C10H10Cl4MnN2 (C2/c) by r²SCAN+rVV10 → Neel temperature 0.88 K, mean-field ordering temperature 2.8 K, Curie-Weiss temperature θ_CW -3.4 K, magnon bandwidth 0.26 meV, speed of the fastest magnons 0.12 km s⁻¹, lowest magnon velocity 0.08 km s⁻¹